First-principles data

Within r²SCAN+rVV10, Sr$_3$Mn$_2$O$_7$ (space group I4/mmm) is found to have a density ρ of 5.65 g/cm3, a decomposition energy (negative if stable) of 5 meV per atom and a cohesive energy of 5.51 eV atom⁻¹.

ilmenite-type NiMnO$_3$ was studied in r²SCAN+rVV10, where its density ρ equals 5.83 g/cm3, its decomposition energy (negative if stable) equals -59 meV per atom and its cohesive energy equals 5.19 eV atom⁻¹.

LiCo$_2$FeS$_4$ (space group I-4) was studied in r2SCAN, where its density ρ equals 3.45 g/cm3, its decomposition energy (negative if stable) equals 14 meV per atom and its cohesive energy equals 4.16 eV atom⁻¹.

zirconium(III) iodide (ZrI$_3$) (space group P6$_3$/mcm) was studied in r²SCAN+D4, where its density ρ equals 5.00 g/cm3 and its decomposition energy (negative if stable) equals 7 meV per atom. In the lab, it shows a density of 5.18 g/cm³ (hexagonal).

Cr$_2$O$_3$(AsO$_4$) (space group P-1) was studied in r²SCAN+U, where its density ρ equals 3.78 g/cm3.

K$_3$NaBe$_2$F$_8$ (space group P-3m1) was studied in PBE, where its density ρ equals 2.50 g/cm3, its decomposition energy (negative if stable) equals -1 meV per atom and its cohesive energy equals 4.52 eV atom⁻¹.

KHS (space group P4/nmm) was studied in r2SCAN, where its density ρ equals 1.78 g/cm3, its decomposition energy (negative if stable) equals 42 meV per atom and its cohesive energy equals 2.92 eV atom⁻¹. Experiment gives KHS (trigonal, R-3m) a density of 1.7 g/cm³.

Within r2SCAN, Ba3Pb2Pa2O12 (space group P4/mmm) is found to have a density ρ of 7.65 g/cm3, a decomposition energy (negative if stable) of 15 meV per atom and a cohesive energy of 5.86 eV atom⁻¹.

Within r2SCAN, Li$_2$Mn$_3$CuP$_3$ (space group Imm2) is found to have a density ρ of 3.97 g/cm3, a decomposition energy (negative if stable) of 52 meV per atom and a cohesive energy of 3.58 eV atom⁻¹.

Na$_2$Cu$_6$S$_5$ (space group I-4m2) was studied in r2SCAN, where its density ρ equals 4.61 g/cm3, its decomposition energy (negative if stable) equals 57 meV per atom, its cohesive energy equals 3.59 eV atom⁻¹ and its density of states at the Fermi level equals 0.51 per eV per atom.

KIr$_2$Ge$_2$ (space group I4/mmm) was studied in r2SCAN, where its density ρ equals 9.60 g/cm3, its decomposition energy (negative if stable) equals 2 meV per atom, its cohesive energy equals 4.92 eV atom⁻¹ and its density of states at the Fermi level equals 0.41 per eV per atom.

Within PBE, Cs$_3$CdCl$_5$ (space group I4/mcm) is found to have a density ρ of 3.30 g/cm3, a decomposition energy (negative if stable) of 3 meV per atom and a cohesive energy of 2.87 eV atom⁻¹.